First-principles data

Calculations on CaAs$_{2}$O$_{6}$ in P$\bar{3}$1m, no. 162 with r2SCAN+rVV10 yield a minimum optical vibrational frequency of 200 1/cm, a highest zone-centre phonon wavenumber with the longitudinal-optical (LO) correction of 791 1/cm and a combined spectral width of the hyperbolic regions of 272 1/cm.

With r2SCAN+rVV10, we obtain for MgNbC$_{2}$O$_{5}$ in P$\bar{1}$, no. 2 a minimum optical vibrational frequency of 91 1/cm, a highest zone-centre phonon wavenumber with the longitudinal-optical (LO) correction of 1839 1/cm, a combined spectral width of the hyperbolic regions of 697 1/cm and an ω$_{min}$ of the polar optical modes of 91 1/cm.

With r2SCAN+rVV10, we obtain for lithium zirconium chloride (Li$_{2}$ZrCl$_{6}$) in P$\bar{3}$1m, no. 162 a minimum optical vibrational frequency of 95 1/cm, a highest zone-centre phonon wavenumber with the longitudinal-optical (LO) correction of 372 1/cm, a combined spectral width of the hyperbolic regions of 58 1/cm and an ω$_{min}$ of the polar optical modes of 113 1/cm.

With r2SCAN+rVV10, we obtain for vacancy-ordered layered perovskite cesium bismuth bromide a minimum optical vibrational frequency of 16 1/cm and a highest vibrational frequency of 195 1/cm.

Calculations on ζ-vanadium pentoxide with r2SCAN+rVV10 yield a minimum optical vibrational frequency of 80 1/cm and a highest zone-centre phonon wavenumber with the longitudinal-optical (LO) correction of 1131 1/cm.

Calculations on NaBaOI in P4/nmm with r2SCAN+rVV10 yield a minimum optical vibrational frequency of 27 1/cm, a highest zone-centre phonon wavenumber with the longitudinal-optical (LO) correction of 356 1/cm and a Na vibrational wavenumber (in phase with its own images) of 172 1/cm.

With r²SCAN, we obtain for AcF3 in Pmmn a minimum optical vibrational frequency of 93 1/cm, an ω$_{min}$ of the polar optical modes of 129 1/cm and a negative-permittivity bandwidth in the 30–330 cm⁻¹ range of 149 1/cm.

With r2SCAN+rVV10, we obtain for Tl$_{2}$HgSiTe$_{4}$ in I$\bar{4}$2m, no. 121 a minimum optical vibrational frequency of 21 1/cm and a highest zone-centre phonon wavenumber with the longitudinal-optical (LO) correction of 345 1/cm.